formula & symmetry & system & theory & formation energy [eV/atom] \\
\hline
potassium lithium manganese oxide (KLiMn2O4) & Cmcm & - & r2SCAN+U+rVV10 & -2.04 \\
sodium nickel aluminum oxide (NaNi2AlO6) & Cm & spin-restricted & r2SCAN+rVV10 & -1.70 \\
barium cerium tungsten nitride (BaCeW2N6) & Amm2 & - & DFT (r2SCAN) & -1.04 \\
rhombohedral NiF3 & R-3c & - & DFT (r2SCAN) & -1.94 \\
CsCo2Cl5 & Cmmm & - & r2SCAN+U+rVV10 & -1.33 \\
Co-Ni-Rh compound Co6NiRh & P-6m2 & - & DFT (PBE) & 0.01 \\
CsNaSiO3 & R3m & - & DFT (r2SCAN) & -2.32 \\
sodium yttrium bromide & P2_1/c & - & r2SCAN+rVV10 & -1.93 \\
Ac2Cu2O5 & Pbam & - & DFT (r2SCAN) & -2.39 \\
sodium lithium zinc phosphide (NaLi2Zn3P3) & P3m1 & spin-restricted & r2SCAN+rVV10 & -0.43 \\
titanium niobium aluminum boride (TiNbAlB6) & P-6m2 & - & DFT (r2SCAN) & -0.63 \\
WNi4P2 & P42/mnm & - & DFT (r2SCAN) & -0.35 \\
Ta-Mn-Fe compound Ta4MnFe3 & P4/mmm & - & DFT (r2SCAN) & -0.05 \\
cobalt technetium oxide (CoTcO3) & R3 & - & DFT (r2SCAN) & -1.41 \\
YPtZn2 & Pmmn & - & DFT (r2SCAN) & -0.78 \\
iron oxide (Fe5O8) & C2/m & - & DFT (r2SCAN) & -1.57 \\